Si2C5 [Pna21, #33] by PBEsol → highest longitudinal piezoelectric stress constant 0.80 C/m2, maximum longitudinal piezoelectric coefficient d33 25.8 pC/N, maximum piezoelectric voltage constant g33 221.6 mV m/N, largest shear component of the piezoelectric tensor dij 57.8 pC/N, maximum thickness-mode coupling k_t² for longitudinal bulk acoustic waves 15.4 %, minimum principal converse piezoelectric coefficient d with the field along the polar axis 3.2 pC/N
CsMg2BiSe [Cmcm, #63] by HSE06 → computed energy gap 2.10 eV